First-principles data

RPBE ΔSCF on r²SCAN+rVV10 geometries run on uncovered (110) face of molybdenum, surface Mo atom (bonded to 10 Mo, and to O of the adsorbate; 0.1 Å above the adsorbate-free surface's top heavy atom; one of 2 alike) beside intact adsorbed HCHO, coverage 0.89 per nm² finished: Mo 3d5/2 BE (vs. E_F, one-point calibration to experiment) = 227.84 eV, XPS chemical shift of Mo 3d5/2 from the substrate component = -0.06 eV